Simulation summary

an interstitial O2 molecule in amorphous In-Ga-Zn oxide (In:Ga:Zn = 4:1:1), at a site beside a void where it rests at charge 0 as a triplet O2 molecule, with O bonded to no metal, and O bonded to no metal, Fermi level at the conduction band minimum, against O2 gas by DD-PBE0 (remark: a learned potential made the glass; not checked against measurements, and a related check on crystals missed; without dispersion; one site in one model) → energy of formation for charge state 0 1.16 eV, energy of formation for charge state -1 0.43 eV, energy of formation for charge state -2 -0.58 eV
ZnInGaO4 [R3m], vacancy on O's site, ordered model, (1 Zn + 3 In)-coordinated O site, charge +2, no free-carrier scattering, averaged over directions by PBEsol (partly with r²SCAN force constants) + T-matrix and Boltzmann transport (remark: the same calculation in r2SCAN missed its lab check on dopants that give free carriers; the defect's scattering is probably a little low; the real, disordered material conducts heat much less well; a lower structure may have been missed; this charge state may not be the stable one) → lattice heat conductivity for 1 × 10¹⁷ defects per cubic centimetre at 300 K 23.2 W m⁻¹ K⁻¹, lattice thermal conductivity κ_L (300 K, 1e18 defects/cm³) 23.2 W m⁻¹ K⁻¹, lattice thermal conductivity κ_l (300 K, 1e19 defects/cm³) 22.5 W m⁻¹ K⁻¹, 300 K lattice thermal conductivity at a defect density of 1E20 cm-3 18.9 W m⁻¹ K⁻¹, lattice thermal conductivity κ_L (300 K, 1e21 defects/cm³) 10.9 W m⁻¹ K⁻¹
adlayer of RuCp on Al-terminated RuAl(100), 1.61 nm² cell by r²SCAN+rVV10//rev-vdW-DF2 (remark: not checked against measurements) → mean reaction energy per adsorbate for forming the adlayer from Ru(s), CH4(g) and H2(g), at 0.6 nm⁻² 5.61 eV, mean reaction energy per adsorbate for forming the adlayer from Ru(s), CH4(g) and H2(g), at 1.2 nm⁻² 5.55 eV, mean reaction energy per adsorbate for forming the adlayer from Ru(s), CH4(g) and H2(g), at 1.9 nm⁻² 5.51 eV, mean reaction energy per adsorbate for forming the adlayer from Ru(s), CH4(g) and H2(g), at 2.5 nm⁻² 5.48 eV, mean reaction energy per adsorbate for forming the adlayer from Ru(s), CH4(g) and H2(g), at 3.1 nm⁻² 5.52 eV, mean reaction energy per adsorbate for forming the adlayer from Ru(s), CH4(g) and H2(g), at 3.7 nm⁻² 5.61 eV
Pt_Si in NiSi(111) (Ni/Si-terminated, site depth 4.9 Å), axes b < a < c by RPBE on rescaled rev-vdW-DF2 geometries (remark: the same calculation in rev-vdW-DF2 missed its lab check on pure metals) → substitution energy of Pt for Si relative to bulk Pt and bulk Si 1.23 eV
gaseous Si(CH2SiMe3)(OMe)3, name: trimethoxy(trimethylsilylmethyl)silane by ωB97M-V without VV10//ωB97X-D3(BJ) → μ_tot 1.12 D
SnS2 (top)/ZrS2 (bottom) bilayer with antiparallel alignment and AbC BaC stacking, sites lettered from the bottom, anions in capitals, strained to a common lattice by LDA (remark: not checked against measurements) → relative energy ΔE (reference: AbC AcB stacking) 22.20 meV per unit cell, interlayer separation measured between the facing planes of atoms 2.887 Å, electrostatic potential step Δφ across the slab (vacuum above minus below) -51.4 mV, rigid-layer shear mode frequency 14.6 1/cm, out-of-plane rigid-layer mode frequency 36.6 1/cm
the aqueous cleavage of the Ge-Si bond of Ge(OSiH3)2(SiH3)-SiH3 (a cluster model of SiGe under its native oxide) by water, 3 further explicit waters, in pure water, direct path with no adduct by ωB97M-V/C-PCM//B3LYP-D4 (remark: this method missed its lab check) → Gibbs energy change ΔG for forming the prereaction complex from the separated reactants at 25 °C 30.3 kJ/mol, ΔG_TS1 vs. isolated reactants (Ge-O forms, Ge-Si breaks, H transfer, 25 °C) 171.1 kJ/mol, G_rel of the intermediate after bond scission and attachment of a new group to the center (25 °C, reference: separated reactants) 166.8 kJ/mol, Gibbs free energy of the product complex relative to the separated reactants at 25 °C -1.6 kJ/mol
amorphous SiO2 surface bearing 4.1 Si-CH3 groups per square nanometer, etch step (*O)3Si(CH3) + HF(g) + H2O(g) → (*O)2SiF(CH3) + *OH + H2O(g) (HF breaking the Si-O back bond, with H2O as the proton's relay), at the Si that starts bonded to O at 1.62, O at 1.64, O at 1.67 and C at 1.85 Å, whose 1.62 Å bond breaks, 1.45 nm² cell by HSE06-D3(BJ)//r²SCAN+rVV10 with a ωB97M-V cluster correction (remark: not checked against measurements; one patch of a glass that a learned potential made; one site of one small amorphous model) → coadsorption energy E_coads of both reactant molecules (negative = bound) -1.00 eV
ring species CH(SiH3)CHCHCHCH adsorbed on TiSi(210) with Si as the outermost layer (b axis shortest, a axis longest) by detailed balance with unit sticking on r²SCAN+rVV10//rev-vdW-DF2 (remark: the same calculation in rev-vdW-DF2 missed its lab check on binding energies) → desorption rate constant at 200 °C, log10(k/s⁻¹) 0.1, desorption rate constant at 300 °C, log10(k/s⁻¹) 3.3, desorption rate constant at 400 °C, log10(k/s⁻¹) 5.5
otherwise H-covered Si(110), reaction SnH3* → SnH* + H2(g) (elimination from an adsorbed fragment; the group's H leaves with one of its own H atoms) at two bonded surface atoms (Ge-SnH3 and Ge-H), 1.25 nm² cell by transition-state theory on RPBE//r²SCAN+rVV10 (remark: not checked against measurements; a higher saddle may lie on the way; the surface rearranged as it relaxed) → log k (base 10, s⁻¹), 400 °C 4.1, log k (base 10, s⁻¹), 600 °C 6.2, log k (base 10, s⁻¹), 800 °C 7.5, log k (base 10, s⁻¹), 1000 °C 8.4
bare W(110), reaction [C8H20NSi]* + HfCp(NMe2)3 → NMe2* + [C8H20NSi]Hf(C5H5)(NMe2)2* (HfCp(NMe2)3 = (cyclopentadienyl)tris(dimethylamido)hafnium) at a full inhibitor layer of butyl(dimethylamino)dimethylsilane (bound by SiMe2(nBu)(NMe2) → SiC8H20N* + ½ H2; 2.0 per nm²), less one molecule per cell,, 1.48 nm² cell, gas at 10 Pa by transition-state theory on optB88-vdW//r²SCAN+rVV10 (remark: not checked against measurements; with estimated vibrations) → log10[k(250 °C)/s⁻¹] for the adsorbed precursor state reacting -13.2
clean Si(100)-p(2×2) surface with asymmetric dimers, C atom (bonded to 3 H and C) of intact adsorbed BuSH, coverage 0.85 per nm² by r²SCAN on r²SCAN+rVV10 geometries → ground-state Bader charge of C 0.00 e, Bader charge on C in the core-hole state, including the charge of the hole -1.15 e, Bader electrons gained by the adsorbate upon core-hole creation (overestimates the charge transfer) 0.12
ordered Hf0.5Zr0.5O2 [#7], platinum incorporated on the hafnium sublattice, an ordered alloy, in its lowest form at each charge by DD-r²SCAN (remark: not checked against measurements) → defect relaxation volume for q = 0 1.6 Å3, slope of the defect formation energy versus biaxial strain in the (001) plane (tensile positive) for charge state 0 -22 meV/%, strain coefficient of the formation energy for uniaxial stress along [100], tension positive, charge state q = 0 -39 meV/%
the gas-phase reaction Sn(OiPr)4 + NH3 → Sn(NH2)(OiPr)3 + iPrOH by transition-state theory on r²SCAN-D4//PBE0-D3(BJ) (remark: not checked against measurements; the saddle lies below the separated products; the barrier from the reactants' complex may be much higher) → log10(k′/s⁻¹), with k′ the pseudo-first-order rate constant at 100 Pa co-reactant and 200 °C 1.9, log10(k′/s⁻¹), with k′ the pseudo-first-order rate constant at 100 Pa co-reactant and 300 °C 2.1, log10(k′/s⁻¹), with k′ the pseudo-first-order rate constant at 100 Pa co-reactant and 400 °C 2.2
NH3 adsorbed on AlN(10-10) with one OH on each top Al and one H on each top N, coverage 1.08 per nm², intact by HSE06-D3//r²SCAN+rVV10 (remark: not checked against measurements; the surface is metastable, as it has a lower form) → E_ad (negative values indicate attraction to the surface) -0.49 eV
HCHO adsorbed on an aluminum-terminated γ-TiAl(110) slab by detailed balance with unit sticking on optB88-vdW//rev-vdW-DF2 (remark: the same calculation in rev-vdW-DF2 missed its lab check on binding energies) → desorption rate constant at 200 °C, log10(k/s⁻¹) -5.6, desorption rate constant at 300 °C, log10(k/s⁻¹) -1.6, desorption rate constant at 400 °C, log10(k/s⁻¹) 1.2
B-Nb2O5 [#15], indium incorporated on the niobium sublattice by r²SCAN with HSE06 band edges + a polaron self-interaction correction (remark: a charge may not be stable; the host's gap is unsure; the carriers probably lie mostly on the host's atoms) → trap level E_t − E_v (-/2-) 1.11 eV, trap depth E_c − E_t (-/2-) 2.95 eV
the Σ83 (119)[1-10] symmetric tilt grain boundary in fcc Ir by PBEsol + Landauer transport (remark: the same calculation in r2SCAN missed its lab check) → RA 0.567 fΩ m², mean electron reflection probability 53.7 %, Landauer conductance per unit area 0.9472 ×10¹⁵ S/m²
amorphous In-Ga-Zn oxide (In:Ga:Zn = 3:1:1), O atom (bonded to 1 In, 1 Ga and 1 Zn; 2.63 Å from the defect) at an O vacancy (charge 0; the missing O was bonded to 1 In and 2 Ga; nearest metals Ga at 1.6 Å, In at 1.7 Å, Ga at 2.4 Å, Zn at 2.6 Å and In at 3.4 Å) by r²SCAN (remark: such values missed their lab check; a learned potential made the glass; the sign means little, as η is near 1) → ¹⁷O quadrupolar coupling constant C_Q 3.58 MHz, electric field gradient asymmetry parameter 0.99
Al2O3 film on (0001)-oriented 4H-SiC, Si atom (bonded to 4 C at 1.88 to 1.89 Å; 5.8 Å into the 4H-SiC from the interface at the Si face (0001) of 4H-SiC) in a stack by PBEsol ΔSCF on HSE06 geometries (remark: atoms' shifts narrowly missed their lab check; one small model of the interface; the frozen core made Si's shifts 12% too large in test molecules) → Si 2p chemical shift from the average binding energy in the bulk-like region of the 4H-SiC 0.00 eV, initial-state Si 2p binding-energy shift, referenced to the average in the 4H-SiC interior 0.00 eV, total minus initial-state Si 2p core-level shift (both relative to the mean line inside the 4H-SiC) 0.00 eV
aqueous cleavage of the Si-O bond of Si(OSi(OH)3)(OH)2-OSi(OH)3 (a cluster model of SiO2) by water, 3 further explicit waters, in pure water, associative path by ωB97M-V/SMD//B3LYP-D4 (remark: this method missed its lab check) → Gibbs energy change ΔG for forming the prereaction complex from the separated reactants at 25 °C -4.3 kJ/mol, G_rel of the 1st intermediate (adduct, T = 25 °C, referenced to separated reactants) 77.0 kJ/mol, ΔG(separated reactants → adduct Int2) at 25 °C 67.6 kJ/mol, Gibbs free energy of the product complex relative to the separated reactants at 25 °C 15.2 kJ/mol
zinc-blende InAs [F-43m], Te on As's site, charge +1, no free-carrier scattering, 1e20 defects/cm³ by r²SCAN + T-matrix and Boltzmann transport (remark: this method missed its lab check on dopants that give free carriers; the defect's scattering is probably a little low; the host's gap nearly or wholly closes in this functional) → defect contribution to the mean phonon scattering rate at 0.5 THz 0.031 ns⁻¹, defect contribution to the mean phonon scattering rate at 1 THz 1.9 ns⁻¹, defect contribution to the mean phonon scattering rate at 1.5 THz 24 ns⁻¹, defect contribution to the mean phonon scattering rate at 2 THz 9.5 ns⁻¹
4H-SiC, sodium incorporated on the silicon sublattice, on the 2a site with 4 C neighbours at a mean 1.88 Å by HSE06 → nearest-neighbor Na-C distance (charge state +1) 2.22 Å, displacement of Na from the lattice site in charge state +1 0.04 Å, nearest-neighbor Na-C distance (charge state 0) 2.20 Å, displacement of Na from the lattice site in charge state 0 0.06 Å, nearest-neighbor Na-C distance (charge state -1) 2.19 Å, displacement of Na from the lattice site in charge state -1 0.09 Å
supported Mn_5 cluster on bare TiN(100), lowest form found, unreacted with the surface by r²SCAN+rVV10 (remark: this method missed its lab check) → per-atom dissociation energy of the supported cluster into isolated adatoms 0.94 eV, E_(N−1) + E_1 − E_N (adsorbed clusters and isolated adatom) 1.29 eV, cluster binding energy per atom with respect to atoms in vacuum (> 0 if bound) 2.55 eV, fragmentation energy into adsorbed clusters of 3 and 2 atoms 2.03 eV